Calculated properties

B-Nb2O5 (space group C2/c) by AM05 → theoretical largest spacing between adjacent energy levels near the Fermi level 2.533 eV, theoretical gap between the highest occupied and lowest unoccupied levels 2.533 eV; vs expt.: Nb2O5 (amorphous): band gap = 3.4 eV
TiAl$_{3}$ (space group C2/m), neutral Al vacancy defect (next to 12 Al), 24-atom cell, Ti-rich growth conditions by PBE (remark: doubtful: it includes the strain energy of another functional's geometry) → defect formation enthalpy ΔH$_{f}$ 0.59 eV